| Crystal | System | Theory | Remark | C_Q(⁶⁷Zn) [MHz] |
|---|---|---|---|---|
| amorphous InGaZnO4 | Zn atom (bonded to 4 O; 3.08 Å from the defect) at interstitial H (charge +1; as a hydroxyl; nearest metals Ga at 2.3 Å, In at 2.6 Å, Ga at 2.6 Å, Zn at 2.7 Å and Ga at 2.9 Å) | HSE06 on r²SCAN geometries | such values missed their lab check; a learned potential made the glass | 20.4 |